Simulation summary

According to hybrid DFT (HSE06), substitutional F on the O site in amorphous In-Zn-O (In:Zn = 1:3) (O site, pre-defect nearest-neighbor distances 2.08 Å (In), 2.11 Å (In), 2.15 Å (Zn), 2.35 Å (In)) (remark: a learned potential made the glass; not checked against measurements; one site in one model) has a Fermi level, counted upwards from the conduction band minimum, at which the ion takes two electrons and parts into a neutral O vacancy and a distant ion (charge +1) of 0.58 eV. At the hybrid DFT (HSE06) level, substitutional Cl on the O site in amorphous Ga-Zn-O (Ga:Zn = 1:1) (mean across sites) (remark: a learned potential made the glass; not checked against measurements) shows a Fermi level, counted upwards from the conduction band minimum, at which the ion takes two electrons and parts into a neutral O vacancy and a distant ion (charge +1) of 0.05 eV. At the hybrid DFT (HSE06) level, Cl on O's site in amorphous In-Ga-Zn oxide (In:Ga:Zn = 1:2:1) (at an O site originally bonded to Ga at 1.95 Å, Ga at 1.98 Å, Zn at 2.03 Å, In at 2.16 Å) (remark: a learned potential made the glass; not checked against measurements; one site in one model; may include the glass's own relaxation) shows a Fermi level, counted upwards from the conduction band minimum, at which the ion takes two electrons and parts into a neutral O vacancy and a distant ion (charge +1) of 0.47 eV. According to DFT (r2SCAN), substitutional F on the O site in amorphous In-Ga-O (In:Ga = 1:1) (O site originally coordinated by two Ga at 1.84 and 1.85 Å and one In at 2.18 Å) (remark: a learned potential made the glass; not checked against measurements; one site in one model) has a Fermi level, counted upwards from the conduction band minimum, at which the ion takes two electrons and parts into a neutral O vacancy and a distant ion (charge +1) of 0.57 eV.